Simulation summary

| compound | space group | system | functional | computed bandgap energy [eV] | lab value |
|---|---|---|---|---|---|
| wurtzite MgSe | P63mc | -4.5% biaxial strain in the (10-10) plane | GGA-PBEsol | 2.4 | unstrained MgSe (zinc blende, F-43m): band gap = 4.05 eV (300 K) |
| Au2Cd3 | R-3m | - | LDA | 0.0 | - |
| monoclinic Zn<sub>2</sub>SnCdTe<sub>4</sub> | C2/m | +3% equibiaxial strain in (010) | OFR2 | 0.0 | - |
| trigonal Y<sub>2</sub>CF<sub>2</sub> | P-3m1 | - | WC | 1.1 | - |